Calculations on triclinic AgAuIn2Te8 [P-1] with optB88-vdW (remark: doubtful: it includes the strain energy of another functional's geometry) yield a formation energy of -0.15 eV per atom. Calculations on Sb substituting for S (site 4 of 5) in Sn3PtS7Se [Cm] (1 in 14) with vdW-DF-cx (remark: doubtful: it includes the strain energy of another functional's geometry) yield a substitution energy of 1.67 eV. Experimentally, CoAg3C6N6 (P-31m) has a = 7.03, c = 7.13 Å (trigonal). With r2SCAN, we obtain for trigonal CoAg3C6N6 [P-31m] a lattice constant a of 6.658 Å and a lattice constant c of 7.410 Å. With HISS, we obtain for the cubic NiSeS (001) surface [P213] (t_film = 8.5 Å) an ionization energy of 5.72 eV. With PET-OMat-S (machine-learned potential), we obtain for a neutral La vacancy (site 5 of 5) in La12In3Al [P4/mmm] (32-atom cell, from the pure elements) a formation energy of 1.18 eV. Calculations on a Sc dopant on a W site in a sheet of WSe2 (tungsten diselenide) (dopant: Sc, 14.3%) with HSEsol (remark: doubtful) yield a calculated widest gap near the Fermi level of 0.905 eV, a net spin moment of the cell of 0.500 μB and a largest spin moment on one atom of 0.062 μB. With HISS, we obtain for the monoclinic Ga3Al2Sb5 (100) surface [C2] (t_film = 19.4 Å) an ionization energy of 5.37 eV. Calculations on the (001) surface of RhBi2 [P21/c] (6.2 Å film) with PBEsol yield a surface energy of 0.30 J/m². Calculations on Mo substituting for Ta in TaCoSi [F-43m] (1 in 8) with LDA (remark: doubtful: it includes the strain energy of another functional's geometry) yield a substitution energy of 1.43 eV. With r²SCAN+rVV10, we obtain for a neutral O vacancy (site 1 of 5) in Y3VO7 [C2221] (44-atom cell) a net spin moment of the cell of 2 μB and a largest spin moment on one atom of 0.763 μB. Calculations on the (001) surface of NiSbTe [P213] (9.4 Å film) with LDA yield a work function of 4.70 eV. With r²SCAN+SOC, we obtain for the fluorite-type PtSn2 (110) surface (t_film = 11.4 Å) a density of states within about 0.2 eV of the Fermi level of 0.402 states/eV per atom. With HSE06+D3, we obtain for monoclinic Hf4SSe6Te [Cm] a calculated smallest direct gap of 0.849 eV. Calculations on the cubic Rh2ZnGe (110) surface [Fm-3m] (t_film = 8.4 Å) with HSE06 yield a density of states within about 0.2 eV of the Fermi level of 0.319 states/eV per atom. With r2SCAN, we obtain for rhombohedral Pd4Se5S3 [R3] a formation energy of -0.27 eV per atom. Calculations on Pb substituting for In in InCoF6 [R-3] (1 in 4) with r2SCAN (remark: doubtful: the run may have ended in a false, metastable or unconverged electronic or spin state) yield a substitution energy of 1.52 eV. With r2SCAN, we obtain for a neutral Co vacancy in hexagonal Ru2CoNi [P-6m2] (supercell size: 36 atoms, reference: pure elements) (remark: doubtful) a formation energy of 2.10 eV. Calculations on the tetragonal HfTi2C2N (110) surface [I4mm] (t_film = 4.4 Å) with PBEsol yield a density of states within about 0.2 eV of the Fermi level of 0.295 states/eV per atom. Calculations on a Mn dopant on a Cd site in rhombohedral CdCN2 (cadmium cyanamide) [R-3m] (dopant: Mn, 12.5%) with HSE06 yield a calculated widest gap near the Fermi level of 3.160 eV, a calculated gap between filled and empty levels of 3.160 eV, a net spin moment of the cell of 5 μB and a largest spin moment on one atom of 4.501 μB. With LDA, we obtain for cubic Ba2ZrTaO6 [Fm-3m] a density of states within about 0.4 eV of the Fermi level of 0.191 states/eV per atom. With HSE06, we obtain for a (100) film of SrRhZn (about 9 Å thick (on the ordered crystal's own axes), with Ru for the outermost Rh) a calculated band gap of 0.00 eV. Calculations on the tetragonal W5RuIr4 (101) surface [P4/mmm] (t_film = 10.9 Å) with HSE06 yield a work function of 4.52 eV. With r²SCAN+SOC, we obtain for A15 niobium-germanium a density of states within about 0.4 eV of the Fermi level of 1.032 states/eV per atom. Calculations on a W dopant on a Si site in hexagonal Co3Si [P63/mmc] (1/6 substitution) with PBEsol yield a density of states within about 0.4 eV of the Fermi level of 1.292 states/eV per atom. With TM, we obtain for the tetragonal BaGaSbF (100) surface [P4/nmm] (t_film = 9.6 Å) a calculated band gap of 0.33 eV. Calculations on the tetragonal Mg4LaIr2 (100) surface [P42/mnm] (t_film = 12.6 Å) with PET-MAD-S 1.6 (machine-learned potential) yield a surface energy of 1.40 J/m². Calculations on a 2D slab of monoclinic ZrPtSSe3 [Pm] (thickness 1 layer) with r²SCAN+D3(BJ) (remark: doubtful) yield an electron affinity of 4.83 eV. Calculations on a Ge dopant on an Al site (13-fold site) in monoclinic Rh2CuAl8 [C2/m] (1/24 substitution) with PBEsol yield a density of states within about 0.4 eV of the Fermi level of 0.277 states/eV per atom. Calculations on MgGa2Te4 [R-3m] with r2SCAN (remark: doubtful: it includes the strain energy of another functional's geometry) yield a formation energy of -0.56 eV per atom. Calculations on a neutral Cd vacancy in orthorhombic Rb2CdSn [Cmcm] (supercell size: 32 atoms, reference: pure elements) with r²SCAN+D3(BJ) (remark: doubtful: it includes the strain energy of another functional's geometry) yield a formation energy of 1.54 eV. With PBEsol, we obtain for Ti2PtGe2 [P4/mbm] a density of states within about 0.4 eV of the Fermi level of 0.692 states/eV per atom, a shear modulus (Hill average) of 81.49 GPa, a Young's modulus (Hill average) of 209.8 GPa, an elastic constant C11 of 281.9 GPa, an elastic constant C12 of 137.6 GPa and an elastic constant C13 of 116.4 GPa. Calculations on tetragonal Tl2SnFCl5 [I4mm] with LDA (remark: doubtful: it includes the strain energy of another functional's geometry) yield a formation energy of -1.34 eV per atom.